Simulation summary

At the PBEsol level, ZnPt₂Sc (I4/mmm, No. 139) shows a bulk modulus of 179 GPa.
According to HSE06, GaAgBa (P4/nmm, No. 129) has a bulk modulus of 19 GPa.
According to HSE06, AgTi₄SiN₂ (P6̄m2, No. 187) has a bulk modulus of 173 GPa.
According to PBEsol, TaCa₂CsO₅ (Immm, No. 71) has a bulk modulus of 116 GPa.
At the HSE06 level, YNb2Ge2 (I4/mmm) shows a bulk modulus of 132 GPa.
According to PBEsol, GaZnScO₄ (Imma, No. 74) has a bulk modulus of 170 GPa.
According to SevenNet-0 (machine-learned potential), Mg₄SiGeO₈ (I4̄, No. 82) has a bulk modulus of 94 GPa.
According to SevenNet-l3i5 (machine-learned potential), CaLi₂OSe (P4/mmm, No. 123) has a bulk modulus of 60 GPa.
At the PBEsol level, VLi₂NaO₄ (I4̄2m, No. 121) shows a bulk modulus of 53 GPa.
According to LDA, CdCaO₂ (R3̄m, No. 166) has a bulk modulus of 140 GPa.
According to PBEsol, PtCuIrNb (Pmmm, No. 47) has a bulk modulus of 262 GPa.
At the PET-MAD-S 1.6 (machine-learned potential) level, CsSbTe2 (R3m) shows a bulk modulus of 24 GPa.
At the PBEsol level, K2NaAs (F-43m) shows a bulk modulus of 19 GPa.
According to PBEsol, CaSrS₂ (R3̄m, No. 166) has a bulk modulus of 57 GPa.
At the PET-OMAD-S (machine-learned potential) level, IrGe (R3̄m, No. 166) shows a bulk modulus of 181 GPa.
According to rev-vdW-DF2, NbTe₂Br₂ (P1̄, No. 2) has a bulk modulus of 26 GPa.
At the PET-OMat-S (machine-learned potential) level, Au₂VNb (P4/mmm, No. 123) shows a bulk modulus of 157 GPa.
At the PBEsol level, MnMg₄Se₂Te₃ (Imm2, No. 44) (remark: not the ground state) shows a bulk modulus of 42 GPa.
At the PBEsol level, LaY (P6̄m2, No. 187) shows a bulk modulus of 34 GPa.
At the PET-OMat-S (machine-learned potential) level, MnTi₇Ge₄ (C2/m, No. 12) shows a bulk modulus of 141 GPa.
At the EAM (force field) level, AlCuNiZr (P6̄m2, No. 187) shows a bulk modulus of 106 GPa.
At the PBEsol level, Ga5Al2NAs6 (R3m) shows a bulk modulus of 74 GPa.
At the rVV10 level, Bi₂Sn₂STe₄ (R3m, No. 160) shows a bulk modulus of 32 GPa.
At the PBEsol level, Al₃CuLa₃Ge₂ (P6̄2m, No. 189) shows a bulk modulus of 76 GPa.